DFT results

HISS gives interstitial O near the interface of amorphous HfO2 on amorphous InGaZn4O7 (0.1 Å into the amorphous InGaZn4O7 from interface 2, bonded to 2 O at charge +2, bonded to 1 Ga + 1 Hf + 1 Zn at charge -2) (remark: one site in one model; the same calculation in HSE06 missed its lab check) a Fermi level above the amorphous InGaZn4O7 VBM at which charge states +1 and 0 have equal formation energy of 2.04 eV. TASK gives C replacing O, plus added H, near the interface of an amorphous Al2O3 layer on amorphous InGaZn4O7 (within non-crystalline InGaZn4O7, 1.9 Å from interface no. 1) (remark: one site in one model; a metastable level in HSE06; the glass itself may hold the carrier; the passivant doesn't stay bonded at the defect; includes a wider rearrangement of the stack; its depth differs with its charge; the same calculation in HSE06 missed its lab check) a Fermi level above the amorphous InGaZn4O7 VBM at which charge states +3 and +2 have equal formation energy of 1.55 eV.